Simulation summary

Task: estimate the harmonic transition-state theory on r2SCAN+rVV10//rev-vdW-DF2 result for the elementary step W(C6H6)* → W* + C6H6* on the Si-terminated (112) surface of the tetragonal polymorph of WSi2 (remark: the same calculation in rev-vdW-DF2 missed its lab check on barriers; only an estimate, as no saddle converged).
Answer: log10(k1/s⁻¹), forward step, T = 200 °C -13.2, log10(k1/s⁻¹), forward step, T = 300 °C -8.3, log10(k1/s⁻¹), forward step, T = 400 °C -5.0 and log10 of the reverse reaction rate per site in s⁻¹ at unit coverages and 300 °C 8.8

Task: estimate the harmonic transition-state theory on optB88-vdW//rev-vdW-DF2 result for scission of surface-bound CH3C(C)NC into surface-bound CH3CC and CN on Ni(111) (remark: the same calculation in rev-vdW-DF2 missed its lab check on barriers).
Answer: log10(k1/s⁻¹), forward step, T = 200 °C 2.6, log10(k1/s⁻¹), forward step, T = 300 °C 4.5, log10(k1/s⁻¹), forward step, T = 400 °C 5.8 and log10 of the reverse reaction rate per site in s⁻¹ at unit coverages and 300 °C 4.4

Task: estimate the harmonic transition-state theory on optB88-vdW//rev-vdW-DF2 result for the reaction CH3C(CH)O* + O* → CH3C(C)O* + OH* on Ru(10-15) (remark: the same calculation in rev-vdW-DF2 missed its lab check on barriers).
Answer: log10 k_fwd (s⁻¹ per site, unit coverages) at 200 °C 0.8, log10 k_fwd (s⁻¹ per site, unit coverages) at 300 °C 3.0, log10 k_fwd (s⁻¹ per site, unit coverages) at 400 °C 4.6 and log10 of the reverse reaction rate per site in s⁻¹ at unit coverages and 300 °C -0.7

Task: estimate the harmonic transition-state theory on optB88-vdW//rev-vdW-DF2 result for the reaction cyclo[C(CH2CH3)(O)CCHCHCHCH]* + O* → cyclo[C(CH2CH3)(O)CCCHCHCH]* + OH* on Mo(321) (remark: the same calculation in rev-vdW-DF2 missed its lab check on barriers).
Answer: log10 k_fwd (s⁻¹ per site, unit coverages) at 200 °C 0.6, log10 k_fwd (s⁻¹ per site, unit coverages) at 300 °C 3.0, log10 k_fwd (s⁻¹ per site, unit coverages) at 400 °C 4.6 and log10 of the reverse reaction rate per site in s⁻¹ at unit coverages and 300 °C 2.6